Computed values

- FH₄Na₅ [R-3m, no. 166]: r2SCAN+D4 calculated widest gap near the Fermi level 4.248 eV, calculated gap between filled and empty levels 4.248 eV
- CuMoTi [P4/nmm, no. 129], neutral Mo-on-Cu antisite (MoCu), 24-atom supercell, referenced to the pure elements: DFT-PBEsol defect formation energy 1.08 eV